Compound	Symmetry	Theory	Result
YSc₂ZnO	P4/mmm, tetragonal	r2SCAN	mean Bader charge (Y) 1.41 e; mean Bader charge (Sc) 1.28 e; mean Bader charge (Zn) -2.35 e; mean Bader charge (O) -1.61 e
CrPt₂Zn	I4/mmm, tetragonal	r2SCAN	mean Bader charge (Cr) 1.08 e; mean Bader charge (Pt) -0.81 e; mean Bader charge (Zn) 0.55 e
Lu(HSeO₃)(SeO₃)·2H₂O	P2₁2₁2₁, orthorhombic	r2SCAN+rVV10	mean Bader charge (Lu) 2.30 e; mean Bader charge (H) 0.63 e; mean Bader charge (Se) 2.10 e; mean Bader charge (O) -1.21 e
CuMnSb₂Se₅	Cmc2₁, orthorhombic	r2SCAN+rVV10	mean Bader charge (Cu) 0.40 e; mean Bader charge (Mn) 1.16 e; mean Bader charge (Sb) 0.97 e; mean Bader charge (Se) -0.70 e